First-principles data

At the r²SCAN level, interstitial Na in C (Fd-3m) (charge +1) shows a distance from Na to C (the 4 nearest C) of 1.73 Å, a stretching force constant between Na and C (the 4 nearest C) of 28.2 eV/Å², a distance from Na to C (the 5th to 10th nearest C) of 1.91 Å and a stretching force constant between Na and C (the 5th to 10th nearest C) of 14.9 eV/Å².